{"formula": "OH-terminated α-cristobalite SiO2(101) with 4.9 single Si-OH groups per nm²", "case": "band of the bend of OH bonded to Hf and Si (mixed with the Si-O stretch of OH bonded to Si; bend of OH bonded to Si; the higher in wavenumber of 2 such; 2 modes per cell) at the reacting site before the step Hf-O-H* + AlMe3 → Hf-O-AlMe2* + CH4 (earlier: HfCl4 binds at O-H and loses Cl as HCl, then H2O replaces the grafted group's Cl with OH, releasing HCl (three times)), 1.6 nm² surface cell", "xc": "r2SCAN+rVV10", "remark": "such values missed their lab check in r2SCAN+rVV10", "harmonic wavenumber of the lowest mode in the band [cm⁻¹]": 996, "harmonic wavenumber of the highest mode in the band [cm⁻¹]": 1015, "vibrational wavenumber (harmonic, probing field normal to the surface) [cm⁻¹]": 996, "harmonic vibrational wavenumber for polarisation in the surface plane [cm⁻¹]": 1005}